Simulation summary

At the r2SCAN level, Si substituting for N in Al3YN4 (Cm) (atomically ordered alloy, substitution at the 2a Wyckoff site, 4 neighbouring Al atoms, average site–Al distance 2.02 Å) (remark: a lower state may be missing; this charge state isn't settled) shows an on-site magnetic moment of Si in the +4 charge state, integrated over the PAW sphere of 0.06 μB, an on-site magnetic moment of Si in the +2 charge state, integrated over the PAW sphere of 0.16 μB and an on-site magnetic moment of Si in the 0 charge state, integrated over the PAW sphere of 0.20 μB.